DFT results

Compound; Space group; Functional; Remark; Energy of mixing from Bi6Te5Se and Sb6Te5Se in the P3m1 structure [meV/atom]
Bi5SbTe5Se; P3m1; PBE+D3(BJ); -; 6.771
BiSb5Te5Se; P3m1; SevenNet-l3i5 (machine-learned potential); doubtful: it includes the strain energy of another functional's geometry; 10.47
Bi2Sb4Te5Se; P3m1; SevenNet-l3i5 (machine-learned potential); doubtful: it includes the strain energy of another functional's geometry; 2.130